First-principles data

C2/m β-Ga2O3 as a free-standing (100) film of 6 cation layers, bare (2×1) cell, 1 In_Ga per 35 Å², dopants in the cation layer beneath the outermost one, indexed on a 12.2 × 3.0 × 5.8 Å cell by r²SCAN+rVV10 (remark: not checked against measurements) → mean effective coordination number of In 5.9, mean bond length of In 2.126 Å, mean Bader charge of In 1.99 e, mean change in the bond vectors far from the dopants 0.00 Å